DFT results

AlIn2Sb3 (Imm2) by SOGGA (remark: doubtful: it includes the strain energy of another functional's geometry) -> energy of mixing from InSb and AlSb in the Cmcm structure 20.50 meV/atom
InAlSb2 (Amm2, No. 38) by PBEsol (remark: doubtful: the cell and its end members may not have kept one structure) -> energy of mixing from InSb and AlSb in the Cmcm structure 35.27 meV/atom